HSE06 on r2SCAN geometries predicts that an O atom (bonded to 2 In and 2 Ga; 3.61 Å from the defect) at an O vacancy holding one H (charge -1; as H on metal; the missing O was bonded to 3 In and 1 Ga; nearest metals In at 1.6 Å, In at 1.8 Å, In at 2.2 Å, Zn at 3.5 Å and Ga at 3.6 Å) in amorphous InGaZnO4 (remark: such values missed their lab check; a learned potential made the glass; metals trap two of the electrons, and in HSE06 such forms are almost never as stable as charge +1; the sign means little, as η is near 1) has an oxygen-17 quadrupolar coupling C_Q of 1.41 MHz.
HSE06 on r2SCAN geometries gives an O atom (bonded to 1 In and 2 Ga; 3.94 Å from the defect) at an O vacancy (charge +2; the missing O was bonded to 2 In and 1 Ga; nearest metals Ga at 2.2 Å, In at 2.5 Å, In at 2.6 Å, Ga at 3.1 Å and In at 3.4 Å) in amorphous In-Ga-Zn oxide (In:Ga:Zn = 1:4:1) (remark: such values missed their lab check; a learned potential made the glass) an oxygen-17 quadrupolar coupling C_Q of 5.32 MHz.
HSE06 on r2SCAN geometries gives an O atom (bonded to 1 In, 1 Ga and 2 Zn; 2.99 Å from the defect) at an O vacancy (charge 0; the missing O was bonded to 1 In, 2 Ga and 1 Zn; nearest metals Ga at 1.7 Å, Ga at 1.7 Å, Zn at 1.8 Å, In at 2.7 Å and Ga at 3.2 Å) in amorphous In-Ga-Zn-O (In:Ga:Zn = 1:3:6) (remark: such values missed their lab check; a learned potential made the glass) an oxygen-17 quadrupolar coupling C_Q of 1.35 MHz.
LAK on r2SCAN geometries gives an O atom (bonded to 2 In, 1 Ga and 1 Zn; 2.77 Å from the defect) at interstitial H (charge -1; as H on metal; nearest metals In at 1.7 Å, Ga at 2.5 Å, Ga at 2.6 Å, Zn at 3.2 Å and Ga at 3.3 Å) in amorphous In-Ga-Zn-O (In:Ga:Zn = 2:2:1) (remark: such values missed their lab check; a learned potential made the glass; usually not the lowest form at this charge; includes a lasting rearrangement of the glass) an oxygen-17 quadrupolar coupling C_Q of 5.89 MHz.
HSE06 on r2SCAN geometries predicts that an O atom (bonded to 3 In and 1 Zn; 3.79 Å from the defect) at interstitial H (charge -1; as a hydroxyl; nearest metals Ga at 2.4 Å, In at 2.4 Å, Zn at 2.6 Å, In at 2.8 Å and In at 3.1 Å) in amorphous In-Ga-Zn oxide (In:Ga:Zn = 10:1:1) (remark: such values missed their lab check; a learned potential made the glass; metals trap two of the electrons, and in HSE06 such forms are almost never as stable as charge +1; includes a lasting rearrangement of the glass) has an oxygen-17 quadrupolar coupling C_Q of -1.03 MHz.
HSE06 on r2SCAN geometries predicts that an O atom (of a hydroxyl; neighbours Zn at 2.01 Å (which has 4 O), Ga at 2.03 Å (4 O); H at 0.984 Å; 0.98 Å from the defect) at interstitial H (charge -1; as a hydroxyl; nearest metals Zn at 2.6 Å, Ga at 2.6 Å, Ga at 2.7 Å, In at 3.3 Å and In at 3.3 Å) in amorphous In-Ga-Zn-O (In:Ga:Zn = 1:3:2) (remark: such values missed their lab check; a learned potential made the glass; metals trap two of the electrons, and in HSE06 such forms are almost never as stable as charge +1) has an oxygen-17 quadrupolar coupling C_Q of -5.69 MHz and a quadrupole asymmetry parameter η of 0.61.